Calculated properties

Compound  System  Method  Remark  Ratio of the proton's diffusivity to the deuteron's (at 100 °C)  Ratio of the proton's diffusivity to the deuteron's (at 200 °C)  Ratio of the proton's diffusivity to the deuteron's (at 300 °C)  Ratio of the proton's diffusivity to the deuteron's (at 400 °C)
interstitial H in amorphous InGaZnO4 of low density (5.53 g/cm³)  168-atom sample no. 1  r2SCAN + transition-state theory  a learned potential made the glass; not checked against measurements  2.4  1.8  1.6  1.5